Q: What does r²SCAN give for B on the O site in rhombohedral perovskite LaAlO₃?
A: The distance between B and its nearest neighbor Al in the -1 charge state is 2.03 Å, the boron displacement from the lattice site in the -1 charge state is 0.04 Å, the distance between B and its nearest neighbor Al in the -2 charge state is 2.01 Å, the boron displacement from the lattice site in the -2 charge state is 0.06 Å, the distance between B and its nearest neighbor Al in the -3 charge state is 1.99 Å and the boron displacement from the lattice site in the -3 charge state is 0.01 Å.